DFT results

La6IrAg5 [Cmmm], 193Ir Mössbauer spectrum by r2SCAN => Ir quadrupole splitting -0.93 mm/s, electric field gradient V_zz at Ir -5.38 ×10²¹ V/m², Ir quadrupolar asymmetry parameter η_Q 0.88
orthorhombic BaIrSi [Cmce, No. 64], 193Ir Mössbauer parameters by r2SCAN => Ir quadrupole splitting 4.92 mm/s, electric field gradient V_zz at Ir 29.5 ×10²¹ V/m², Ir quadrupolar asymmetry parameter η_Q 0.71
orthorhombic HfZr2NiAu2Al3 [Amm2, No. 38], 197Au Mössbauer parameters by r2SCAN => Au quadrupole splitting -1.86 mm/s, electric field gradient V_zz at Au -17.4 ×10²¹ V/m², Au quadrupolar asymmetry parameter η_Q 0.20
tetragonal MgHfAu2 [P4/mmm, No. 123], 197Au Mössbauer parameters by r2SCAN => Au quadrupole splitting -0.40 mm/s, electric field gradient V_zz at Au -3.74 ×10²¹ V/m², Au quadrupolar asymmetry parameter η_Q 0.00
orthorhombic RuIrO4 [Cmmm, No. 65], 193Ir Mössbauer parameters by r2SCAN => Ir quadrupole splitting -2.37 mm/s, electric field gradient V_zz at Ir -14.0 ×10²¹ V/m², Ir quadrupolar asymmetry parameter η_Q 0.79
BaAuGe [P213], 197Au Mössbauer spectrum by r2SCAN => Au quadrupole splitting 4.07 mm/s, electric field gradient V_zz at Au 38.3 ×10²¹ V/m², Au quadrupolar asymmetry parameter η_Q 0.00
monoclinic MnAu2Zn6 [C2/m, No. 12], 197Au Mössbauer parameters by r2SCAN => Au quadrupole splitting -0.80 mm/s, electric field gradient V_zz at Au -7.08 ×10²¹ V/m², Au quadrupolar asymmetry parameter η_Q 0.63
tetragonal Ti2Mn2Ir2GeSi [P-4m2, No. 115], 193Ir Mössbauer parameters by r2SCAN => Ir quadrupole splitting -0.48 mm/s, electric field gradient V_zz at Ir -2.89 ×10²¹ V/m², Ir quadrupolar asymmetry parameter η_Q 0.74
trigonal Cs4Au6Se5 [P31m, No. 157], 197Au Mössbauer parameters by r²SCAN+rVV10 => Au quadrupole splitting -5.13 mm/s, electric field gradient V_zz at Au -48.2 ×10²¹ V/m², Au quadrupolar asymmetry parameter η_Q 0.12
tetragonal Y2ScAuN [P4/mmm, No. 123], 197Au Mössbauer parameters by r2SCAN => Au quadrupole splitting 2.84 mm/s, electric field gradient V_zz at Au 26.8 ×10²¹ V/m², Au quadrupolar asymmetry parameter η_Q 0.00
Zr2TiAu [P42/mmc], 197Au Mössbauer spectrum by r2SCAN => Au quadrupole splitting -0.41 mm/s, electric field gradient V_zz at Au -3.50 ×10²¹ V/m², Au quadrupolar asymmetry parameter η_Q 0.76
hexagonal Mg3Ir2In3 [P-62m, No. 189], 193Ir Mössbauer parameters by r2SCAN => Ir quadrupole splitting -0.62 mm/s, electric field gradient V_zz at Ir -4.04 ×10²¹ V/m², Ir quadrupolar asymmetry parameter η_Q 0.00
CoIr [Pmmn], 193Ir Mössbauer spectrum by r2SCAN => Ir quadrupole splitting -0.20 mm/s, electric field gradient V_zz at Ir -1.23 ×10²¹ V/m², Ir quadrupolar asymmetry parameter η_Q 0.67
monoclinic Ba8PdAu2P [P2/m, No. 10], 197Au Mössbauer parameters by r2SCAN => Au quadrupole splitting -0.94 mm/s, electric field gradient V_zz at Au -7.95 ×10²¹ V/m², Au quadrupolar asymmetry parameter η_Q 0.86
CaIrAsO6 [P-31c], 193Ir Mössbauer spectrum by r2SCAN => Ir quadrupole splitting -3.48 mm/s, electric field gradient V_zz at Ir -22.6 ×10²¹ V/m², Ir quadrupolar asymmetry parameter η_Q 0.00
Tm2Au2In [P4/mbm], 197Au Mössbauer spectrum by r2SCAN => Au quadrupole splitting 2.10 mm/s, electric field gradient V_zz at Au 17.7 ×10²¹ V/m², Au quadrupolar asymmetry parameter η_Q 0.85
V2Rh3Ir3 [P-6m2], 193Ir Mössbauer spectrum by r2SCAN => Ir quadrupole splitting 1.00 mm/s, electric field gradient V_zz at Ir 6.47 ×10²¹ V/m², Ir quadrupolar asymmetry parameter η_Q 0.05
Zr3IrCu2Al3 [P-62m], 193Ir Mössbauer spectrum by r2SCAN => Ir quadrupole splitting -2.09 mm/s, electric field gradient V_zz at Ir -13.5 ×10²¹ V/m², Ir quadrupolar asymmetry parameter η_Q 0.00
La8Rh3IrAu4 [R-3m], 193Ir Mössbauer spectrum by r2SCAN => Ir quadrupole splitting -0.76 mm/s, electric field gradient V_zz at Ir -4.93 ×10²¹ V/m², Ir quadrupolar asymmetry parameter η_Q 0.00
rhombohedral KLi2Au2As2 [R-3m, No. 166], 197Au Mössbauer parameters by r2SCAN => Au quadrupole splitting 2.65 mm/s, electric field gradient V_zz at Au 25.0 ×10²¹ V/m², Au quadrupolar asymmetry parameter η_Q 0.00
tetragonal La5InSn2 [I4/mcm, No. 140], 119Sn Mössbauer parameters by r2SCAN => Sn quadrupole splitting 0.69 mm/s, electric field gradient V_zz at Sn -7.50 ×10²¹ V/m², Sn quadrupolar asymmetry parameter η_Q 0.85
orthorhombic TaNbNi4Ir2 [Amm2, No. 38], 193Ir Mössbauer parameters by r2SCAN => Ir quadrupole splitting 2.40 mm/s, electric field gradient V_zz at Ir 15.5 ×10²¹ V/m², Ir quadrupolar asymmetry parameter η_Q 0.19
Y3Mg3IrCuAg [P-6], 193Ir Mössbauer spectrum by r2SCAN => Ir quadrupole splitting 4.55 mm/s, electric field gradient V_zz at Ir 29.5 ×10²¹ V/m², Ir quadrupolar asymmetry parameter η_Q 0.00
tetragonal Mg2IrIn [P4/mmm, No. 123], 193Ir Mössbauer parameters by r2SCAN => Ir quadrupole splitting 2.96 mm/s, electric field gradient V_zz at Ir 19.2 ×10²¹ V/m², Ir quadrupolar asymmetry parameter η_Q 0.00
orthorhombic CaIrGaSn [Cmc21, No. 36], 193Ir Mössbauer parameters by r2SCAN => Ir quadrupole splitting -1.41 mm/s, electric field gradient V_zz at Ir -8.50 ×10²¹ V/m², Ir quadrupolar asymmetry parameter η_Q 0.70
PdCu2Au [Pmmn], 197Au Mössbauer spectrum by r2SCAN => Au quadrupole splitting -0.54 mm/s, electric field gradient V_zz at Au -5.11 ×10²¹ V/m², Au quadrupolar asymmetry parameter η_Q 0.19
tetragonal BaHfIr [P4/nmm, No. 129], 193Ir Mössbauer parameters by r2SCAN => Ir quadrupole splitting 0.37 mm/s, electric field gradient V_zz at Ir 2.43 ×10²¹ V/m², Ir quadrupolar asymmetry parameter η_Q 0.00
CuAuSe2S2 [P21/m], 197Au Mössbauer spectrum by r2SCAN => Au quadrupole splitting 2.42 mm/s, electric field gradient V_zz at Au 22.7 ×10²¹ V/m², Au quadrupolar asymmetry parameter η_Q 0.16
rhombohedral YAuAl4Ge2 [R-3m, No. 166], 197Au Mössbauer parameters by r2SCAN => Au quadrupole splitting 0.82 mm/s, electric field gradient V_zz at Au 7.72 ×10²¹ V/m², Au quadrupolar asymmetry parameter η_Q 0.00
monoclinic FeCo8Ir2 [C2/m, No. 12], 193Ir Mössbauer parameters by r2SCAN => Ir quadrupole splitting -0.42 mm/s, electric field gradient V_zz at Ir -2.66 ×10²¹ V/m², Ir quadrupolar asymmetry parameter η_Q 0.35
monoclinic BaSr3Ir [P21, No. 4], 193Ir Mössbauer parameters by r²SCAN+rVV10 => Ir quadrupole splitting 1.44 mm/s, electric field gradient V_zz at Ir 8.67 ×10²¹ V/m², Ir quadrupolar asymmetry parameter η_Q 0.67
tetragonal ZrRh2Ir [P4/mmm, No. 123], 193Ir Mössbauer parameters by r2SCAN => Ir quadrupole splitting -1.49 mm/s, electric field gradient V_zz at Ir -9.67 ×10²¹ V/m², Ir quadrupolar asymmetry parameter η_Q 0.00